Q: What does PBEsol+DMFT give for Hf2Ir2Co2InSn (space group P-4m2)?
A: The maximum dynamically screened moment of a d shell in the paramagnetic state is 1.106 μ_B and the max. instantaneous d moment is 1.626 μ_B.

Task: estimate the PBEsol+DMFT result for TiRh (space group P4/mmm).
Answer: maximum dynamically screened moment of a d shell in the paramagnetic state 0.199 μ_B, max. instantaneous d moment 1.589 μ_B and mass enhancement m*/m 1.198

Q: What does PBEsol+DMFT give for NbMo3Se7Te (space group P3m1) (-2% biaxial strain in the (0001) plane)?
A: The maximum dynamically screened moment of a d shell in the paramagnetic state is 0.213 μ_B, the max. instantaneous d moment is 1.760 μ_B and the mass enhancement m*/m is 1.120.

Q: What does PBEsol+DMFT give for Tl2TiFCl4 (space group P4/mmm)?
A: The maximum dynamically screened moment of a d shell in the paramagnetic state is 0.985 μ_B and the max. instantaneous d moment is 1.323 μ_B.

Task: estimate the PBEsol+DMFT result for Ta2Mn2FeAl (space group Cmcm).
Answer: maximum dynamically screened moment of a d shell in the paramagnetic state 0.954 μ_B, max. instantaneous d moment 2.183 μ_B and mass enhancement m*/m 2.218

Task: estimate the PBEsol+DMFT result for FeAg9Zn2 (space group P4/mmm).
Answer: maximum dynamically screened moment of a d shell in the paramagnetic state 2.817 μ_B and max. instantaneous d moment 2.881 μ_B

Q: What does PBEsol+DMFT give for Fe5GaAl2 (space group P4/mmm)?
A: The maximum dynamically screened moment of a d shell in the paramagnetic state is 2.204 μ_B and the max. instantaneous d moment is 2.531 μ_B.

Task: estimate the PBEsol+DMFT result for NiIrSn8 (space group C222).
Answer: maximum dynamically screened moment of a d shell in the paramagnetic state 0.026 μ_B, max. instantaneous d moment 0.967 μ_B and mass enhancement m*/m 1.032